{"formula": "HfTiFe3Sb2", "sg": "P1", "xc": "DFT (PBEsol)", "remark": "doubtful", "electron effective mass m* [mₑ]": 3.47}
{"formula": "MnFe", "sg": "Cmmm", "xc": "PET-OMat-S (machine-learned potential)", "B_0 [GPa]": 161}
{"formula": "Pt5CuP", "sg": "P4/mmm", "case": "uniaxial strain ∥ [100]: -1.2%", "xc": "WC", "mean density of states in a window of roughly ±0.2 eV centred on E_F [states/eV per atom]": 0.776}
{"formula": "NBT", "sg": "C2/c", "xc": "WC", "electron effective mass m* [mₑ]": 2.22}
{"formula": "BaSr4Ca4", "sg": "I4/mmm", "xc": "r2SCAN meta-GGA", "E_f [eV/atom]": 0.02}
{"formula": "CuCdAlS3", "sg": "Cm", "xc": "SevenNet-l3i5 (machine-learned potential)", "lowest zone-centre optic mode frequency (negative when imaginary) [1/cm]": 60.02}
{"formula": "NbW", "sg": "Amm2", "case": "uniaxial strain ∥ [001]: -1.6%", "xc": "MACE-MPA-0 (machine-learned potential)", "strain energy [meV/atom]": 2.527, "uniaxial stress (tension positive) [GPa]": -2.932}
{"formula": "A15-type V3Ge", "case": "+3.38% shear, axes [001] and [110]", "xc": "DFT-LDA", "mean density of states in a window of roughly ±0.2 eV centred on E_F [states/eV per atom]": 1.496, "strain energy [meV/atom]": 2.119, "tangential stress [GPa]": 2.207}
{"formula": "Al5GaPBi2Sb3", "sg": "Cm", "xc": "SevenNet-0 (machine-learned potential)", "B_0 [GPa]": 46}
{"formula": "Bi2Y2Te3S3", "sg": "Pm", "xc": "rVV10", "hole effective mass m_h* harmonically averaged over directions [mₑ]": 0.539}
{"formula": "In2Al5As4Sb3", "sg": "R3m", "case": "under uniaxial strain of +1.5% in the [0001] direction, other dimensions fixed", "xc": "DFT (PBEsol)", "strain energy [meV/atom]": 2.090, "uniaxial stress (tension positive) [GPa]": 1.648}
{"formula": "Ba4BiO6", "sg": "R-3c", "xc": "MS-PBEl", "mean density of states in a window of roughly ±0.4 eV centred on E_F [states/eV per atom]": 0.235}
{"formula": "GaVS4", "sg": "Pnc2", "xc": "r2SCAN meta-GGA", "remark": "without LO-TO splitting", "highest Γ-point phonon frequency [1/cm]": 387}
{"formula": "ordered PbSe0.5Te0.5", "case": "free-standing 2D crystal", "xc": "DFT-LDA", "calculated E_gap [eV]": 0.83}
{"formula": "CrGeO3", "sg": "Pmma", "case": "spins alternating (100) planes", "xc": "MN12-SX", "net magnetic moment μ [Bohr magnetons per atom]": 0.00}
{"formula": "W2CoAg", "sg": "Pmm2", "xc": "r²SCAN-L", "remark": "doubtful: it includes the strain energy of another functional's geometry", "E_f [eV/atom]": 0.58}